Calculated properties

| crystal | space group | case | functional | EA [eV] |
|---|---|---|---|---|
| tetragonal NaCd$_{2}$InS$_{4}$ | I$\bar{4}$2m, No. 121 | (100) surface plane, 6.0-Å-thick slab | GGA-PBEsol | 3.98 |